Simulation summary

Within r2SCAN, Pt3Ag7 (C2/m) is found to have a distance between nearest platinum atoms of 2.81 Å, a minimum platinum–silver bond distance d$_{min}$ of 2.83 Å and a distance between nearest silver atoms of 2.85 Å. RbRuHF$_6$ (P1) was studied in HSE06, where its theoretical smallest direct band-gap energy E$_g$,dir equals 2.72 eV. Within HSE06, Nb$_2$HfTe$_6$ (C2/m) is found to have a magnitude of the largest Nb magnetic moment within atomic spheres of 0.54 μB. Within r2SCAN, In$_2$PtBa (Cmcm) is found to have a shear modulus G of 24.7 GPa, a Young modulus of 63.8 GPa, a Poisson coefficient of 0.29, a density ρ of 8.62 g/cm^3, a modulus of hydrostatic compression of 46.7 GPa and a universal anisotropy index A^U of 0.92. RhNi$_3$Co$_2$ (C2/m) was studied in r2SCAN, where its electron occupation of the 3d subshell per cobalt atom equals 7.7, its centre of gravity of the occupied Co 3d states with respect to the Fermi energy equals -2.92 eV, its electron occupation of the 3d subshell per nickel atom equals 8.8, its centre of gravity of the occupied Ni 3d states with respect to the Fermi energy equals -2.36 eV, its electron occupation of the 4d subshell per rhodium atom equals 8.3 and its centre of gravity of the occupied Rh 4d states with respect to the Fermi energy equals -3.28 eV. CuCaCsCl$_4$ (P2$_1$/m) was studied in r²SCAN+rVV10, where its energy spacing of the two uppermost valence bands equals 0.03 eV. Within r2SCAN, YPdGe2 (R-3m) is found to have an E$_f$ of -0.74 eV per atom. Tl$_2$Ni(H$_2$P$_2$O$_7$)$_2$·2H$_2$O (P$\bar{1}$) was studied in r²SCAN+U+rVV10, where its ⟨q$_{Bader}$⟩(Tl) equals 0.87 e, its ⟨q$_{Bader}$⟩(Ni) equals 1.44 e, its ⟨q$_{Bader}$⟩(H) equals 0.66 e, its ⟨q$_{Bader}$⟩(P) equals 3.87 e and its ⟨q$_{Bader}$⟩(O) equals -1.49 e.